Calculated properties

hexagonal Ba2TlPCl2 [P-6m2], (11-20) surface, 4.4 Å film; PBEsol; surface energy: 0.4 J m⁻²
monoclinic MgCd2Zn5O8 [Pm], neutral zinc monovacancy (V_Zn) (site 3 of 5), 32-atom cell; AK13 (remark: doubtful: the moment doesn't fit the electron count, so bands are partly filled on this k-mesh); net μ_spin per cell: 1.606 μ_B; largest single-site spin moment (m_max): 0.467 μ_B